First-principles data

compound; system; theory; remark; result
bare Mo(110) surface; "MoF6 adsorbed on a full inhibitor layer of acetic acid (bound by AcOH → C2H3O* + O* + ½ H2; 3.9 per nm²), 1.54 nm² supercell, gas pressure 10 Pa"; transition-state theory on rev-vdW-DF2//r²SCAN+rVV10; "not checked against measurements; the adsorbed precursor is ionized, so this holds only at about one per cell; with estimated vibrations"; log10 of the equilibrium fractional coverage by the intact molecule, ignoring reactions (400 °C) -5.1
bare Ru(0001) surface; "reaction Ru(tmm)(CO)3 → C7H5O3Ru* + H* (by C-H scission; Ru(tmm)(CO)3 = tricarbonyl(trimethylenemethane)ruthenium) at a full inhibitor layer of acetone (bound by acetone → C3H5O* + ½ H2; 4.4 per nm²), less one molecule per cell,, slab cell with a surface area of 1.57 nm²"; r²SCAN+rVV10; "an unconfirmed saddle; the inhibitors move aside, over an unknown barrier"; "Bader charge of the reacting Ru atom at the transition state 0.11 e; Bader charge of the reacting C atom at the transition state -0.35 e; Bader charge of the reacting H atom at the transition state -0.05 e"
clean TiN(100); "reaction RuCpEt(CO)2 → C9H9O2Ru* + H* (by C-H scission, with the H going to the surface's N; RuCpEt(CO)2 = dicarbonyl(cyclopentadienyl)(ethyl)ruthenium), 1.16 nm² supercell, gas pressure 10 Pa"; transition-state theory on r²SCAN+rVV10; "this method missed its lab check on sticking probabilities; the product can fall back, so it assumes a further step that takes 1 s; with estimated vibrations"; "log10 of the net rate per site in s⁻¹, ignoring competing reactions (150 °C) -16.1; log10 of the net rate per site in s⁻¹, ignoring competing reactions (250 °C) -13.2; log10 of the net rate per site in s⁻¹, ignoring competing reactions (350 °C) -12.6; log10 of the net rate per site in s⁻¹, ignoring competing reactions (450 °C) -13.1"
bare W(110); "tetrakis(dimethylamido)hafnium adsorbed on a full inhibitor layer of aniline (bound by aniline → C6H6N* + ½ H2; 2.7 per nm²), 1.48 nm² cell"; optB88-vdW//r²SCAN+rVV10; not checked against measurements; molecular adsorption energy (negative if bound) -1.12 eV